Task: estimate the ωB97X-D3(BJ) result for the activated complex through which VCl4 and Si2H6 exchange ligands in the gas phase to form VHCl3 and SiH3SiH2Cl (S = 1/2 pathway).
Answer: r(Si–Cl) for the bond being formed 2.36 angstrom and MBO(Si···Cl) for the bond being formed 0.59

Q: What does r2SCAN+rVV10//rev-vdW-DF2 give for Cl loss from Si2Cl6* to give SiCl2SiCl3* and Cl* on the Si-terminated (111) facet of NiSi2 already carrying 15.6 Si adatoms per nm² (surface cell area 1.15 nm²) (remark: the same calculation in rev-vdW-DF2 missed its lab check on clean surfaces' barriers; it binds differently on the clean surface)?
A: The ΔE_a,app (covered − clean), with gas-phase reference states is -0.11 eV.

Q: What does a mean-field microkinetic model on RPBE//rev-vdW-DF2 (worse than guessing on published processes) give for CoSi thermal ALD with alternating Co2(CO)8 and Si3H8 pulses, Co2(CO)8 first, on CoSi(100) with mixed Co–Si termination (doses: 10 Pa for 2 s then 100 Pa for 10 s, with 5 s purges) (remark: this model missed its lab check; growth from the precursor alone may be false; the model has no sink for the precursor's carbon, so any that stays limits growth; unlimited, CVD-like growth from an endless supply of gas, off the film's composition)?
A: The net areal density of Co atoms added per cycle at 100 °C is 42 atoms/nm² and the net areal density of Si atoms added per cycle at 100 °C is 83 atoms/nm².

Task: estimate the HSE06 hybrid DFT result for a gallium–chromium defect pair (Ga(Si)–Cr(i)) in diamond cubic Si (charge +1, spin 2, about Cs symmetry, nucleus: Si with 4 Si at 2.33 to 2.41 Å and 1 Cr at 2.54 Å, 2.54 Å from the atom with the most spin) (remark: the isotropic part lacks core polarization).
Answer: ²⁹Si HFC A_xx (principal value of smallest magnitude) 7.13 MHz, ²⁹Si A-tensor principal component of second-largest magnitude 8.65 MHz and largest-magnitude principal value of the ²⁹Si hyperfine tensor 10.1 MHz

Task: estimate the HSE06 hybrid DFT result for Sn on Zn's site near the interface of amorphous Al2O3 on amorphous InGaZn4O7 (3.7 Å into the amorphous InGaZn4O7 from interface 2, at a site bonded to 5 O) (remark: one site in one model).
Answer: net spin moment, q = +2 0.00 Bohr magnetons, shortest bond distance from the Sn atom, to a neighbouring O, charge state +2 1.983 angstrom and IAO partial charge on Sn (charge state +2) 1.73 e

Q: What does B2GP-PLYP-D3(BJ)//ωB97X-D3(BJ) give for gaseous PtMe3(NH2) (name: amidotrimethylplatinum) (remark: not checked against measurements)?
A: The vertical IE is 8.32 eV, the IP_ad is 7.61 eV, the vertical electron affinity (VEA) is 0.32 eV and the AEA is 1.30 eV.

Task: estimate the r2SCAN meta-GGA result for an O vacancy occupied by two H in amorphous Ga-Zn oxide with Ga:Zn = 1:5 (remark: a learned potential made the glass; not checked against measurements; the RPA puts such levels lower in energy).
Answer: SD of the (+2/0) CTL over sites 0.29 eV and σ of ε(+2/0) over sites, after any downhill hop at each charge 0.28 eV

Task: estimate the r2SCAN meta-GGA result for interstitial H next to interstitial H in HfZrO4 [Pc] (polar orthorhombic phase, Hf and Zr in alternate (001) planes, charge -2, C1 symmetry, atom: the defect's H with the longer distance to its nearest Zr, with 2 Zr, 1 Hf, 1 H and 4 O as neighbours).
Answer: on-site force constant along the stiffest axis (all other atoms fixed) 9.09 eV/Å², on-site force constant along the intermediate principal axis (all other atoms fixed) 6.70 eV/Å², on-site force constant along the softest direction (all other atoms fixed) 3.61 eV/Å² and harmonic zero-point energy difference (H minus D) 70 meV

Q: What does r2SCAN on HSE06 geometries give for a germanium–sulfur defect pair (Ge(Si)–S(O)) in α-quartz SiO2 (charge +1, spin 1/2, about C1 symmetry, nucleus: O with 2 Si at 1.62 Å, 3.31 Å from the atom with the most spin) (remark: in a test radical the isotropic part was over 25% off the all-electron value)?
A: The isotropic ¹⁷O HFCC is -6.26 MHz and the anisotropic ¹⁷O hyperfine coupling constant b (A∥ = a + 2b) is -2.53 MHz.

Task: estimate the HSE06 hybrid DFT result for Co on Zr's site in monoclinic ZrO2 [P21/c] (charge +1, spin 2, about C1 symmetry, nucleus: Co with 6 O at 1.73 to 2.19 Å, part of the defect and with the most spin) (remark: a lower, rearranged state exists; the ground state is unsure).
Answer: net spin within the atom's Voronoi cell 2.630 electrons, PAW-sphere s spin population of the atom 0.016 electrons, PAW-sphere p spin population of the atom 0.019 electrons and integrated d spin density inside the atomic PAW sphere 2.563 electrons

Q: What does HISS give for N on O's site in rutile SnO2 [P42/mnm] (net spin 1 μB at charge +4 and 2 μB at charge +3, in a metastable form at charge +4) (remark: it has rearranged away from the named sites; the same atoms are lower as another defect; one charge is never the lowest (negative U); an unsure charge correction)?
A: The ΔQ in the one-dimensional configuration coordinate diagram (+4/+3) is 6.52 amu^½ Å and the max. atomic displacement, +4/+3 is 0.66 angstrom.

Q: What does HISS give for the As_2O≡Ga• defect near the interface of Al2O3 on cation-ended In0.5Ga0.5As(001) (0.5 Å into the In0.5Ga0.5As from interface 2, the lower cation-terminated (001) face of In0.5Ga0.5As against Al2O3, total charge -1, reaction: Ga-H → bare Ga + H in a nearby bond) (remark: one path at one site in one model; the bonds that change differ from those named; not checked against measurements)?
A: The energy of the initial state relative to the neutral passivated site alone and an electron at the conduction edge of In0.5Ga0.5As is 0.76 eV, the energy of the transition state relative to the neutral passivated site alone and an electron at the conduction edge of In0.5Ga0.5As is 2.29 eV and the energy of the final state relative to the neutral passivated site alone and an electron at the conduction edge of In0.5Ga0.5As is 1.8 eV.

Q: What does rev-vdW-DF2 give for S absorbed interstitially just under the (111) surface of Pt (S coverage of 2.1 atoms/nm², most favorable site 2.15 to 4.3 Å beneath the surface) (remark: this method missed its lab check on pure metals; in this small cell a structure with slid planes lies lower)?
A: The energy change on absorbing S from H2S(g) and releasing H2(g) (negative if energetically favourable) is 2.32 eV and the E − E(S on surface) is 4.40 eV.

Task: estimate the r2SCAN meta-GGA result for an O atom (bonded to 3 In and 1 Ga; to 3 In without the defect; 2.63 Å from the defect) at interstitial H (charge -1; as H on metal; nearest metals In at 1.8 Å, In at 2.0 Å, Ga at 2.7 Å, In at 3.5 Å and In at 3.6 Å) in amorphous indium-gallium oxide (2:1 In:Ga) (remark: such values missed their lab check; a learned potential made the glass; usually not the lowest form at this charge; includes a lasting rearrangement of the glass).
Answer: ¹⁷O quadrupolar coupling constant C_Q 2.63 MHz and asymmetry parameter η of the electric field gradient tensor 0.72

Q: What does HSE06 on r2SCAN geometries give for an O atom (bonded to 3 In and 1 Zn; to 3 In and 2 Zn without the defect; 2.13 Å from the defect) at interstitial H (charge -1; as a hydroxyl; nearest metals Zn at 2.4 Å, In at 2.5 Å, Zn at 2.6 Å, In at 2.7 Å and Zn at 2.7 Å) in amorphous indium-zinc oxide (1:2 In:Zn) (remark: such values missed their lab check; a learned potential made the glass; it may ionize in a larger cell; metals trap two of the electrons, and in HSE06 such forms are almost never as stable as charge +1; the sign means little, as η is near 1)?
A: The ¹⁷O quadrupolar coupling constant C_Q is 2.04 MHz.

Task: estimate the r2SCAN meta-GGA result for an O atom (bonded to 3 Ga; 3.49 Å from the defect) at interstitial H (charge -1; as a hydroxyl; nearest metals Zn at 2.5 Å, Ga at 2.5 Å, Ga at 2.5 Å, Ga at 2.6 Å and Ga at 2.8 Å) in amorphous gallium-zinc oxide (5:1 Ga:Zn) (remark: such values missed their lab check; a learned potential made the glass; metals trap two of the electrons; includes a lasting rearrangement of the glass).
Answer: ¹⁷O quadrupolar coupling constant C_Q 4.30 MHz and asymmetry parameter η of the electric field gradient tensor 0.61